First-principles data

EAM (force field) run on Co3Fe2Ni2Pd (Cmmm) finished: G_Hill = 52.36 GPa, isotropic Young's modulus in the Voigt–Reuss–Hill (VRH) scheme = 141.2 GPa, ν (Hill average) = 0.348, longitudinal acoustic velocity (polycrystalline average) = 4.989 km/s, polycrystalline shear wave velocity = 2.408 km/s, Debye temperature from elastic constants = 354.2 K